First-principles data

3C-SiC (F-43m) with As on 3.12% of the Si sites (1.5×10²¹ cm⁻³), periodic array of neutral dopants, at the undoped r2SCAN lattice, no spin-orbit coupling | LAK on r²SCAN geometries (remark: not checked against measurements) | band velocity renormalization v/v_undoped at the Fermi surface (corrected for Brillouin-zone folding) 0.99 | band-unfolding weight on the Fermi surface 99 % | arsenic admixture in the band at the Fermi energy 4.7 % | fraction of the band on the replaced host atom prior to doping, at the Fermi surface 2.3 %
Be-substituted ZnO (P63mc, Zn-site dopant fraction 2.78%, dopant concentration 1.2×10²¹ cm⁻³), non-SOC calculation, ordered array of neutral impurities, host at its undoped r2SCAN lattice constants | LAK on r²SCAN geometries (remark: not checked against measurements) | conduction-band velocity normalised to the undoped value, after correction for supercell folding, at the energy to which one electron per dopant would fill the band 0.99 | unfolded conduction band (CB) weight at the Fermi level for an electron density equal to the dopant density 98 % | Be contribution to the conduction band at the energy reached by filling it with one electron per dopant 0.4 % | contribution of the replaced host atom to the conduction band before doping, at the Fermi level for one electron per dopant 1.2 %
Ia-3 phase of In₂O₃ in which zirconium substitutes for 6.25% of the indium atoms (1.9×10²¹ dopants per cm³), neutral dopants periodically arranged on sites of symmetry 2 with 6-fold oxygen coordination, undoped lattice constants from r2SCAN, SOC omitted | TASK on r²SCAN geometries (remark: not checked against measurements; another form is close in energy, and other methods may prefer it) | band velocity renormalization v/v_undoped at the Fermi surface (corrected for Brillouin-zone folding) 0.95 | band-unfolding weight on the Fermi surface 92 % | zirconium admixture in the band at the Fermi energy 2.5 % | fraction of the band on the replaced host atom prior to doping, at the Fermi surface 3.3 %
P63mc 4H-SiC with 1.56% substitution of Si by Sn (7.6×10²⁰ cm⁻³), neutral dopants periodically arranged on hexagonal sites (4 C neighbors, symmetry 3m), undoped lattice constants from r2SCAN, SOC omitted | LAK on r²SCAN geometries (remark: not checked against measurements; another form is close in energy, and other methods may prefer it) | conduction-band velocity normalised to the undoped value, after correction for supercell folding, at the energy to which one electron per dopant would fill the band 1 | unfolded conduction band (CB) weight at the Fermi level for an electron density equal to the dopant density 98 % | Sn contribution to the conduction band at the energy reached by filling it with one electron per dopant 1.7 % | contribution of the replaced host atom to the conduction band before doping, at the Fermi level for one electron per dopant 1.2 %
ZnO (P63mc) with F on 6.25% of the O sites (2.6×10²¹ cm⁻³), periodic array of neutral dopants, at the undoped r2SCAN lattice, no spin-orbit coupling | TASK on r²SCAN geometries (remark: not checked against measurements) | band velocity renormalization v/v_undoped at the Fermi surface (corrected for Brillouin-zone folding) 0.99 | band-unfolding weight on the Fermi surface 96 % | fluorine admixture in the band at the Fermi energy 2.4 % | fraction of the band on the replaced host atom prior to doping, at the Fermi surface 3.6 %
Ia-3 phase of In₂O₃ with hydrogen incorporated at 2.08% of its oxygen sites (9.5×10²⁰ dopants per cm³), non-SOC calculation, ordered array of neutral impurities, host at its undoped r2SCAN lattice constants | LAK on r²SCAN geometries (remark: not checked against measurements) | band velocity renormalization v/v_undoped at the Fermi surface (corrected for Brillouin-zone folding) 0.89 | band-unfolding weight on the Fermi surface 91 % | hydrogen admixture in the band at the Fermi energy 0.8 % | fraction of the band on the replaced host atom prior to doping, at the Fermi surface 0.9 %
SiGe (F-43m) with Sn replacing 1.56% of the Si atoms (3.7×10²⁰ cm⁻³), chemically ordered alloy, periodic neutral impurities, r2SCAN lattice of the undoped host, spin-orbit coupling neglected | HSE06 on r²SCAN geometries (remark: not checked against measurements) | conduction-band velocity normalised to the undoped value, after correction for supercell folding, at the energy to which one electron per dopant would fill the band 1 | unfolded conduction band (CB) weight at the Fermi level for an electron density equal to the dopant density 99 % | Sn contribution to the conduction band at the energy reached by filling it with one electron per dopant 0.9 % | contribution of the replaced host atom to the conduction band before doping, at the Fermi level for one electron per dopant 0.7 %
Sb-doped 3C-SiC (F-43m, 7.6×10²⁰ cm⁻³, 1.56% of C sites substituted), non-SOC calculation, ordered array of neutral impurities, host at its undoped r2SCAN lattice constants | HSE06 on r²SCAN geometries (remark: not checked against measurements) | band velocity renormalization v/v_undoped at the Fermi surface (corrected for Brillouin-zone folding) 1.02 | band-unfolding weight on the Fermi surface 85 % | antimony admixture in the band at the Fermi energy 3.5 % | fraction of the band on the replaced host atom prior to doping, at the Fermi surface 0.4 %
bulk GaAs (F-43m) in which S substitutes for 6.25% of the As (N_S = 1.4×10²¹ cm⁻³), non-SOC calculation, ordered array of neutral impurities, host at its undoped r2SCAN lattice constants | LAK on r²SCAN geometries (remark: not checked against measurements) | band velocity renormalization v/v_undoped at the Fermi surface (corrected for Brillouin-zone folding) 0.95 | band-unfolding weight on the Fermi surface 82 % | sulfur admixture in the band at the Fermi energy 6.4 % | fraction of the band on the replaced host atom prior to doping, at the Fermi surface 2.4 %
S-site-doped 2H-WS₂ (P63/mmc) with an atomic ratio As/(S + As) of 1% (3.7×10²⁰ cm⁻³), non-SOC calculation, bulk layered phase, ordered array of charge-neutral dopants, undoped lattice constants from r2SCAN+rVV10 | r²SCAN on r²SCAN+rVV10 geometries (remark: not checked against measurements) | band velocity renormalization v/v_undoped at the Fermi surface (corrected for Brillouin-zone folding) 0.97 | band-unfolding weight on the Fermi surface 91 % | arsenic admixture in the band at the Fermi energy 2.1 % | fraction of the band on the replaced host atom prior to doping, at the Fermi surface 0.3 %
Ia-3 phase of In₂O₃ in which yttrium substitutes for 6.25% of the indium atoms (1.9×10²¹ dopants per cm³), neutral dopants periodically arranged on sites of symmetry 2 with 6-fold oxygen coordination, undoped lattice constants from r2SCAN, SOC omitted | TASK on r²SCAN geometries (remark: not checked against measurements; another form is close in energy, and other methods may prefer it) | conduction-band velocity normalised to the undoped value, after correction for supercell folding, at the energy to which one electron per dopant would fill the band 0.99 | unfolded conduction band (CB) weight at the Fermi level for an electron density equal to the dopant density 94 % | Y contribution to the conduction band at the energy reached by filling it with one electron per dopant 1.1 % | contribution of the replaced host atom to the conduction band before doping, at the Fermi level for one electron per dopant 3.3 %
GaN (P63mc) with Si on 6.25% of the N sites (2.7×10²¹ cm⁻³), periodic array of neutral dopants, at the undoped r2SCAN lattice, no spin-orbit coupling | TASK on r²SCAN geometries (remark: not checked against measurements) | band velocity relative to the undoped band's (corrected for the array's band folding, valence band, at the level that one hole per dopant would reach) 0.97 | retained unfolding weight (valence band, at the level for 1 hole per dopant) 55 % | share of the band on Si (valence band, at the level that one hole per dopant would reach) 0.2 % | share of the band on the replaced atom before doping (valence band, at the level that one hole per dopant would reach) 4.8 %